{"formula": "CuAl2-type NiTa₂", "sg": "No. 140", "case": "aluminum substitutional on nickel, site fraction 1/8", "xc": "optB88-vdW", "density of states within about 0.4 eV of the Fermi energy [states/eV per atom]": 0.939}
{"formula": "ZrAl8B18", "sg": "C2/c", "case": "middle pair", "xc": "optB88-vdW", "density of states within about 0.4 eV of the Fermi energy [states/eV per atom]": 0.143}
{"formula": "Ir₂Hf₂Ca(100) surface", "sg": "No. 139", "case": "slab thickness = 8.8 Å", "xc": "r2SCAN", "remark": "doubtful", "shortest nearest-neighbor distance [Å]": 2.496}
{"formula": "Cu₇Au₅", "sg": "No. 12", "case": "neutral missing gold atom (next to 2 Au and 10 Cu), 36 atoms/cell", "xc": "r2SCAN+rVV10", "density of states within about 0.4 eV of the Fermi energy [states/eV per atom]": 0.294}